Calculated properties

Task: estimate the scalar-relativistic r2SCAN result for an isolated neutral Ca–Cs atom pair (pair energy minus the sum of the isolated-atom energies, lowest state found) (remark: not checked against measurements).
Answer: interatomic potential energy U(r) at r = 3.25 Å 0.318 eV, interatomic potential energy U(r) at r = 3.5 Å 0.143 eV, interatomic potential energy U(r) at r = 3.75 Å 0.039 eV and interatomic potential energy U(r) at r = 4 Å -0.128 eV

Task: estimate the PBEsol + Landauer transport result for the Σ59 (553)[1-10] symmetric tilt grain boundary in rock-salt HfN (remark: the same calculation in r2SCAN missed its lab check on pure metals' clean boundaries; a lower structure may exist; may depend on the cell's size).
Answer: specific resistance 3.12 fΩ m², average probability of electron reflection 78.7 % and ballistic Landauer conductance per unit area 0.2520 ×10¹⁵ S/m²

Task: estimate the PBE0-D3(BJ)/SMD//B3LYP-D4 result for Si–Ge bond cleavage in Si(GeH3)(OH)2-GeH3 (SiGe cluster model) by OH⁻ and N(CH3)4⁺ in aqueous solution (3 additional explicit water molecules, 1 M preassociated etchant, associative pathway) (remark: this method missed its lab check).
Answer: Gibbs free energy of the product complex relative to the separated reactants at 25 °C -103.2 kJ/mol

Task: estimate the r2SCAN+rVV10 result for orthorhombic Pca2₁ Hf0.5Zr0.5O2 ((111) growth plane, -1% biaxial strain, disorder represented by a single quasi-random Hf16Zr16O64 supercell).
Answer: mean Hf charge state from Bader partitioning, positive for electron loss 2.73 e, mean Zr charge state from Bader partitioning, positive for electron loss 2.69 e and mean O charge state from Bader partitioning, positive for electron loss -1.35 e

Q: What does LDA + Kubo-Greenwood on PBEsol geometries give for Al8Mo3 (amorphous) (melt-quenched, frozen ions) (remark: the same calculation in r2SCAN missed its lab check on glasses; a learned potential made the glass)?
A: The residual electrical resistivity ρ_res is 272 μΩ cm.

Task: estimate the PBEsol ΔSCF on r2SCAN geometries result for Si on Hf's site next to interstitial O in HfZrO4 in Pc (polar orthorhombic phase, Hf and Zr in alternate (001) planes, charge 0, atom: O with 1 O at 1.44 Å, 1 Si at 1.74 Å and 1 Zr at 2.80 Å, part of the defect) (remark: such values missed their lab check).
Answer: O 1s core-level binding energy shift relative to the average over O sites in the perfect crystal 1.75 eV

Q: What does GGA-PBEsol give for O interstitial migration in aluminium arsenide (path: the lowest for long-range travel, charge -2) (remark: a rival form or path lies close; not checked against measurements)?
A: The migration volume ΔVm = ∂Em/∂P is -4.7 Å3, the lowest slope of migration energy vs. tensile biaxial strain in the (001) plane among hop orientations is 10 meV/%, the highest slope of migration energy vs. tensile biaxial strain in the (001) plane among hop orientations is 44 meV/%, the (∂Em/∂ε)_min over orientations, uniaxial stress along [110], tension positive is -57 meV/% and the highest change in migration barrier per unit tensile strain over all orientations, uniaxial stress along [110] is 67 meV/%.

Q: What does ωB97M-V//r2SCAN+rVV10 give for the reaction O-AlMe2* + H → O-AlMe(CH2)* + H2 (hydrogen abstraction by a radical; following O-H* + AlMe3 → O-AlMe2* + CH4; the grafted Al is bonded to one O and one OH of the surface) on α-cristobalite SiO2(101) with 4.9 single silanols per nm² (1.63 nm² cell) (remark: not checked against measurements)?
A: The transition-state energy relative to the adsorbed state is 0.33 eV, the transition state energy with respect to the isolated reactants is 0.40 eV, the reverse activation barrier measured from the adsorbed final state is 0.60 eV and the overall energy barrier including desorption (largest rise from any state to a later one) is 0.40 eV.

Task: estimate the r2SCAN meta-GGA result for an In atom (bonded to 6 O; 3.95 Å from the defect) at interstitial H (charge -1; as H on metal; nearest metals Zn at 1.6 Å, Zn at 1.7 Å, In at 3.2 Å, In at 3.2 Å and Ga at 3.3 Å) in amorphous InGaZnO4 (a-InGaZnO4) (remark: not checked against measurements; a learned potential made the glass; usually not the lowest form at this charge; without the cell's charged background, about 0.2 eV higher per unit of positive charge; with the core hole its sign may differ).
Answer: initial-state In 1s core-level shift (CLS) from the mean In binding energy in the defect-free film -0.10 eV and ΔEB(In 1s, initial state) with respect to the same site in the defect-free cell 0.11 eV

Task: estimate the RPBE ΔSCF on r2SCAN+rVV10 geometries result for a surface Ni atom (bonded to 5 Si, and to C and Al of the adsorbate; 0.2 Å above the adsorbate-free surface's top heavy atom) beside intact adsorbed AlMe3 on pristine (010) facet of Pnma NiSi (smallest lattice constant b) (θ = 0.89 nm⁻²) (remark: its lab check passed, but had no case like this; the thin slab distorts; the surface is metastable, as it has a lower form; its calibration, in a metal, may not carry over; at best metastable, as a reacted form is lower).
Answer: Ni 2p3/2 binding energy (referenced to the Fermi level, calibrated to one measured line) 852.97 eV

Q: What does RPBE//rev-vdW-DF2 give for the reaction BC* → B* + C* on Al/Rh-terminated RhAl(110) (remark: not checked against measurements)?
A: The reaction energy with each species adsorbed separately is 0.87 eV.

Q: What does GGA-PBEsol give for the band of the C-C stretch of CH3 bonded to C (mixed with the rock of CH3 bonded to C; skeletal bend at S bonded to C and three Mo; one mode per cell) at the reacting site after the step EtSH → SEt* + H* (EtSH dissociates at a bond to H) on clean Mo(110) surface (1.1 nm² supercell) (remark: not checked against measurements; the product may have lower forms)?
A: The integrated IR absorption intensity per cell, polarised along the surface normal is 0.4 km/mol.

Task: estimate the r2SCAN ΔSCF result for H in an interstitial position adjacent to a single vacancy (H_{i}–v_{Ge}) in germanium (at the measured lattice, charge -3, atom: Ge with 4 Ge at 2.49 to 3.18 Å, 2.0 Å from the defect) (remark: such values missed their lab check; one k-point can split like atoms by about 0.3 eV).
Answer: ΔEB(Ge 2p) relative to the perfect crystal -1.26 eV, initial-state term of ΔEB(Ge 2p) (defective minus perfect crystal) -1.26 eV and core-hole screening component of the germanium 2p XPS chemical shift vs. the defect-free crystal 0.00 eV

Q: What does PBE0-D3(BJ)/SMD//B3LYP-D4 with no outer waters and a literature proton hydration energy give for the uptake of H⁺ and Cl⁻ ions by the [WO2Cl(OH)2(H2O)]⁻ anion in aqueous medium to form [WO2Cl2(OH)(H2O)]⁻ plus H2O (remark: not checked against measurements, and ωB97M-V/SMD's mean absolute error on binding constants is 8.1 log units)?
A: The log K at 25 °C is 6.2.

Task: estimate the r2SCAN+rVV10 result for CF adsorbed on bare Si(100), with buckled dimers (p(2×2)) (coverage 0.85 per nm², intact) (remark: this method missed its lab check; at best metastable, as a reacted form is lower in r2SCAN+rVV10).
Answer: adsorption energy (negative if bound) -3.58 eV

Q: What does ωB97M(2) with measured sublimation enthalpies and rev-vdW-DF2's formation energy of the solid give for the reaction Mo(PF3)6(g) + Si2Cl6(g) + 3 H2(g) → MoSi2(s) + 6 PF3(g) + 6 HCl(g) (remark: the same calculation in ωB97M-V missed its lab check)?
A: The 298 K reaction enthalpy is 5.78 eV.

Q: What does transition-state theory on optB88-vdW//r2SCAN+rVV10 give for (1-ethyl-1,4-cyclohexadiene)(ethylbenzene)ruthenium adsorbed on a full inhibitor layer of pyridine (bound by pyridine → pyridine*; 2.5 per nm²) on bare Ru(0001) (1.57 nm² cell, gas at 10 Pa) (remark: not checked against measurements; with estimated vibrations)?
A: The log10(θ) at adsorption-desorption equilibrium for the intact molecule, 250 °C, reactions ignored is -4.4.

Task: estimate the GGA-PBEsol result for interstitial O at the coincidence interface of B20 CoSi(001) with O-terminated α-quartz SiO2(0001) (A = 1.54 nm² per solute, coincidence lattice of 8:7 surface meshes, azimuthal rotation 0°, SiO2 strained by 2.9% and 1.8%) (remark: not checked against measurements; an idealized interface, with no sites tried inside the SiO2; the partner has distorted; the host has moments that may be an artifact; the interface was relaxed in a higher electronic state).
Answer: most negative segregation energy from an interstitial site in bulk CoSi (negative if segregation is favoured) -3.87 eV

Task: estimate the r2SCAN + spin-orbit coupling result for SnTaS2 in P63/mmc (r2SCAN structure).
Answer: ρλ along the a axis at constant λ 15.0 ×10⁻¹⁶ Ω m², (ρ₀λ)_c, constant mean free path 63.6 ×10⁻¹⁶ Ω m² and ρ×λ figure of merit (constant mean free path, from the isotropic average of the conductivity tensor) 20.2 ×10⁻¹⁶ Ω m²

Task: estimate the r2SCAN+rVV10//rev-vdW-DF2 result for RuF2 on Ru/Si-terminated RuSi(110) (CsCl prototype) (remark: the same calculation in rev-vdW-DF2 missed its lab check).
Answer: E_form (ref. Ru(s), HF(g), H2(g)) 0.57 eV

Task: estimate the ωB97M-V//ωB97X-D3(BJ) result for the gas-phase dissociation c-C4F7 → c-C4F6 + F (parent molecule: heptafluorocyclobutyl radical) (remark: not checked against measurements).
Answer: 0 K bond dissociation energy 2.29 eV

Q: What does r2SCAN with semicore states give for a Ga atom (bonded to 4 O at 1.82 to 1.88 Å) in a-In–Ga–Zn–O with cation ratio In:Ga:Zn = 1:2:1 (sample 2, generated by quenching, no defect introduced) (remark: such values missed their lab check; a learned potential made the glass)?
A: The nuclear quadrupole coupling constant C_Q of ⁷¹Ga is 11.7 MHz.

Q: What does r2SCAN+rVV10//rev-vdW-DF2 give for the reaction H2* → 2 H* on Ir(111) precovered with 2.5 (MeCp) per nm² (1.61 nm² surface supercell) (remark: the same calculation in rev-vdW-DF2 missed its lab check on clean surfaces' barriers; the saddle is mainly another motion than the bond's breaking; the clean surface's cell may differ in width; the clean surface's value is doubtful)?
A: The ΔETS relative to the clean surface (gas-phase reference for both) is 0.25 eV.

Task: estimate the r2SCAN meta-GGA result for Ge (Fd-3m) with B on 1.85% of the Ge sites (8.1×10²⁰ cm⁻³) (periodic array of neutral dopants, at the undoped r2SCAN lattice).
Answer: average relative lattice constant change expected on relaxing the supercell -0.576 % and linear lattice strain per unit dopant concentration -7.12 Å3